Relaxed structures from a DFT study of one Ne atom on free-standing monolayer 1H-WS2 with a vacancy of one W and three of its S neighbours (cut from the upper face)

They can include metastable forms, forms that only their symmetry keeps from distorting, and reference structures, such as a clean host or a free molecule. Many lattices were held, and may come from another functional. Learned potentials proposed many of the starting structures, and made any amorphous part.

A sheet (1 Ne, 51 S and 26 W atoms), relaxed in r2SCAN+rVV10:
78
Lattice="14.2861 8.2481 0 -14.2861 8.2481 0 0 0 17" pbc="T T F"
S -3.177 1.834 5.297
S -1.608 4.616 5.317
S 9.484 7.333 5.316
S -3.16 12.787 5.35
S -7.956 4.593 5.433
S -4.778 4.573 5.407
S 1.632 4.59 5.352
S 4.767 4.58 5.4
S -9.554 7.324 5.407
S -6.356 7.319 5.412
S -3.185 7.336 5.395
S 0.006 7.34 5.386
S 3.186 7.344 5.4
S 6.34 7.339 5.395
S -11.107 10.033 5.37
S -7.937 10.076 5.401
S -4.768 10.065 5.4
S -1.582 10.077 5.399
S 1.592 10.083 5.4
S 4.77 10.093 5.412
S 7.937 10.1 5.407
S -6.354 12.821 5.386
S 0.045 12.85 5.367
S 3.168 12.86 5.406
S 0.062 1.61 5.748
S -1.364 15.637 5.746
W -1.574 2.788 6.793
W 11.084 8.217 6.793
W -4.721 2.725 6.941
W 1.625 2.804 6.887
W -3.171 5.496 6.947
W 0.006 5.478 6.917
W -1.589 8.242 6.95
W 7.941 8.247 6.947
W -1.615 13.686 6.884
W -4.741 13.753 6.916
W 4.755 2.745 6.954
W -9.56 5.519 6.981
W -6.351 5.494 6.98
W 3.181 5.511 6.96
W 6.354 5.503 6.95
W -7.942 8.245 6.962
W -4.766 8.241 6.968
W 1.592 8.248 6.956
W -11.108 8.268 6.97
W 4.767 8.255 6.968
W -6.347 10.994 6.956
W -3.182 10.986 6.959
W 0 11.006 6.952
W 3.175 11.003 6.962
W 6.353 11.001 6.98
W 1.573 13.733 6.968
S -13.113 7.57 7.819
S -2.98 1.72 8.426
S 3.099 1.848 8.512
S -1.559 4.518 8.455
S -7.952 4.591 8.537
S -4.735 4.552 8.514
S 1.563 4.572 8.497
S 4.77 4.581 8.514
S 7.961 4.598 8.494
S -6.355 7.33 8.534
S -3.167 7.317 8.518
S -0.001 7.303 8.494
S 3.175 7.335 8.525
S 6.366 7.333 8.518
S 9.595 7.339 8.455
S -9.571 7.379 8.534
S -7.942 10.088 8.515
S -4.764 10.079 8.524
S -1.582 10.076 8.513
S 1.579 10.083 8.514
S 4.761 10.087 8.533
S 7.977 10.073 8.514
S 3.111 12.847 8.533
S -3.177 12.857 8.495
S -0.051 12.888 8.51
Ne 14.129 8.333 11.703

A sheet (1 Ne, 51 S and 26 W atoms), relaxed in r2SCAN+rVV10:
78
Lattice="14.2861 8.2481 0 -14.2861 8.2481 0 0 0 17" pbc="T T F"
S -3.178 1.834 5.992
S -1.609 4.616 6.011
S 1.632 4.591 6.046
S 9.483 7.332 6.012
S -3.161 12.786 6.046
S -7.958 4.594 6.13
S -4.78 4.574 6.102
S 4.766 4.58 6.096
S -9.556 7.324 6.105
S -6.359 7.319 6.109
S -3.188 7.336 6.09
S 0.005 7.34 6.081
S 3.185 7.345 6.096
S 6.339 7.339 6.09
S -11.108 10.033 6.065
S -7.94 10.076 6.098
S -4.77 10.065 6.095
S -1.584 10.077 6.095
S 1.59 10.084 6.097
S 4.768 10.093 6.109
S 7.935 10.1 6.102
S -6.356 12.821 6.081
S 0.042 12.849 6.065
S 3.166 12.86 6.104
S 0.062 1.608 6.447
S -1.365 15.636 6.445
W -1.575 2.789 7.488
W 11.083 8.217 7.489
W -4.722 2.726 7.636
W 1.624 2.806 7.582
W -3.172 5.496 7.642
W 0.005 5.478 7.611
W 6.352 5.503 7.646
W -1.591 8.242 7.645
W 7.94 8.246 7.642
W -0.002 11.005 7.649
W -1.617 13.685 7.582
W -4.743 13.752 7.612
W 4.753 2.745 7.65
W -9.562 5.52 7.679
W -6.352 5.494 7.676
W 3.179 5.511 7.655
W -7.944 8.245 7.659
W -4.768 8.24 7.664
W 1.591 8.248 7.652
W -11.11 8.269 7.667
W 4.765 8.256 7.664
W -6.349 10.993 7.652
W -3.184 10.985 7.655
W 3.173 11.003 7.659
W 6.352 11.001 7.676
W 1.57 13.732 7.666
S 1.171 15.817 8.513
S -2.983 1.722 9.118
S 3.095 1.85 9.208
S -1.559 4.517 9.15
S -7.953 4.591 9.234
S -4.735 4.551 9.209
S 1.561 4.573 9.192
S 4.768 4.582 9.21
S 7.959 4.598 9.19
S -6.356 7.33 9.23
S -3.169 7.316 9.213
S -0.003 7.303 9.189
S 3.174 7.335 9.221
S 6.365 7.333 9.214
S 9.594 7.339 9.15
S -9.574 7.379 9.231
S -7.944 10.088 9.212
S -4.767 10.079 9.22
S -1.585 10.074 9.209
S 1.577 10.082 9.211
S 4.76 10.086 9.23
S 7.976 10.073 9.209
S 3.108 12.847 9.231
S -3.18 12.855 9.191
S -0.053 12.887 9.208
Ne -0.247 1.127 11.008

A sheet (1 Ne, 51 S and 26 W atoms), relaxed in r2SCAN+rVV10:
78
Lattice="14.2861 8.2481 0 -14.2861 8.2481 0 0 0 17" pbc="T T F"
Ne -12.709 7.365 6.051
S -3.176 1.833 7.709
S -1.608 4.616 7.728
S 9.484 7.333 7.728
S -7.958 4.595 7.846
S -4.779 4.573 7.818
S 1.633 4.591 7.762
S 4.767 4.58 7.811
S -9.556 7.324 7.821
S -6.357 7.319 7.824
S -3.186 7.336 7.805
S 0.005 7.34 7.797
S 3.185 7.345 7.811
S 6.34 7.339 7.806
S -11.106 10.032 7.782
S -7.938 10.076 7.813
S -4.768 10.065 7.811
S -1.583 10.078 7.81
S 1.591 10.085 7.813
S 4.769 10.094 7.824
S 7.936 10.101 7.819
S -6.354 12.821 7.797
S -3.16 12.786 7.762
S 0.044 12.851 7.782
S 3.164 12.862 7.821
S 0.062 1.61 8.162
S -1.363 15.637 8.163
W -1.574 2.789 9.205
W 11.084 8.216 9.206
W 1.626 2.805 9.299
W 0.005 5.478 9.328
W -1.617 13.685 9.3
W -4.742 13.753 9.328
W -4.721 2.726 9.353
W 4.755 2.746 9.366
W -9.563 5.521 9.395
W -6.352 5.494 9.392
W -3.172 5.496 9.357
W 3.181 5.511 9.371
W 6.354 5.504 9.361
W -7.943 8.245 9.375
W -4.767 8.241 9.379
W -1.59 8.242 9.361
W 1.591 8.248 9.368
W 7.94 8.247 9.358
W -11.108 8.27 9.385
W 4.766 8.256 9.379
W -6.348 10.994 9.368
W -3.183 10.986 9.371
W -0.001 11.006 9.366
W 3.174 11.005 9.374
W 6.352 11.002 9.392
W 1.57 13.733 9.385
S -13.116 7.573 10.227
S -2.981 1.721 10.837
S 3.1 1.851 10.925
S -1.559 4.519 10.866
S -7.953 4.591 10.949
S -4.735 4.552 10.925
S 1.563 4.574 10.907
S 4.769 4.582 10.925
S 7.96 4.598 10.905
S -6.355 7.33 10.946
S -3.168 7.317 10.929
S -0.002 7.303 10.905
S 3.175 7.336 10.936
S 6.365 7.333 10.929
S 9.593 7.339 10.867
S -9.571 7.38 10.948
S -7.942 10.088 10.927
S -4.765 10.079 10.936
S -1.584 10.074 10.925
S 1.578 10.082 10.926
S 4.76 10.087 10.945
S 7.977 10.073 10.925
S 3.109 12.847 10.948
S -3.18 12.855 10.908
S -0.053 12.887 10.926
